* In3 Ir1 La4 (space group Pmm2, #25): r²SCAN frequency of the lowest Γ-point optical mode (negative values denote imaginary frequencies) -25.81 cm-1
* ordered PbGe0.5Si0.5O4 (space group C2/m, #12): PBEsol frequency of the lowest Γ-point optical mode (negative values denote imaginary frequencies) 66.07 cm-1
* Al3 Au1 Ru2 (space group Cmmm, #65): r²SCAN frequency of the lowest Γ-point optical mode (negative values denote imaginary frequencies) 104.1 cm-1
* Bi1 La2 O2 P1 Pd2 (space group P4mm, #99), pressure: 5 GPa: r²SCAN frequency of the lowest Γ-point optical mode (negative values denote imaginary frequencies) 51.70 cm-1